Computed values

We ran ωB97X-D3(BJ) on the addition reaction RuO$_{4}$ + H$_{2}$S → RuO$_{3}$(OH)(SH) in the gas phase (remark: a species has a lower, rearranged form; a ground state's spin is unsure) and found that its q(Ru) (Hirshfeld, product) is 0.94 e.